Computed values

Task: estimate the r²SCAN result for the Mg₃CdO₄ (001) surface (I4/mmm).
Answer: surface formation energy 0.95 J m⁻²

Q: What does r²SCAN give for TaAsO₄ (P2₁/c)?
A: The K0 is 77 GPa.

Q: What does r²SCAN give for AgZrS₂ (R3̄m)?
A: The net magnetic moment μ is 0.00 μB/atom.

Task: estimate the r²SCAN result for HfNbBC (Cmcm).
Answer: shear modulus μ 168 GPa and E-modulus 413 GPa

Q: What does r2SCAN+rVV10 give for the LaNi₃ (0001) surface (R3̄m)?
A: The surface formation energy is 1.34 J m⁻².

Q: What does r²SCAN give for LiEuN (P4₂/mmc)?
A: The K0 is 69 GPa.

Task: estimate the GGA-PBEsol result for Pt₃Si (P4/nmm).
Answer: formation energy from the elements -0.57 eV/atom
Experimentally, Pt3Si (phase not stated) has a formation enthalpy of -211 kJ/mol, or -0.546 eV/atom (298 K).

Q: What does r²SCAN give for GaBAs2 (I-42d)?
A: The shear modulus μ is 78 GPa and the E-modulus is 185 GPa.